Calculated properties

crystal  space group  theory  remark  energy of mixing ΔE_mix (reference states: SrNbO₃ and SrZrO₃, both in space group Pm-3m) [meV per atom]
trigonal Sr₃ZrNb₂O₉  P-3m1, No. 164  SevenNet-l3i5 (machine-learned potential)  doubtful: the cell and its end members may not have kept one structure  17.26